First-principles data

Formula; System; Functional; Remark; Shortest I_ads–Ta_surf bond distance [angstrom]; Largest Δr(I–H) upon adsorption [angstrom]
HI adsorbed on clean cubic TaN(100) (distorted); associative (non-dissociative) adsorption at 0.65 nm⁻²; r2SCAN+rVV10; "the thin slab distorts; the surface is metastable, as it has a lower form; at best metastable, as a reacted form is lower in r2SCAN+rVV10"; 3.03; 0.025